* SiH3(NMe2) adsorbed on hydroxylated bixbyite In2O3(111), with 3.4 bridging OH per nm², undissociated, 0.56 molecules/nm²: r²SCAN+rVV10 (remark: a bond of the surface opens) shortest bond length between an N atom of the adsorbate and an In atom of the surface 2.28 Å, shortest bond length between an H atom of the adsorbate and an In atom of the surface 2.01 Å, shortest bond length between an Si atom of the adsorbate and an O atom of the surface 1.79 Å, largest change in Si-N bond length on adsorption 0.237 Å, largest change in Si-H bond length on adsorption 0.121 Å, largest change in C-N bond length on adsorption 0.024 Å